Computed values

PBEsol run on Zn7HgSe2Te4S2 (P1) finished: formation energy = -0.47 eV/atom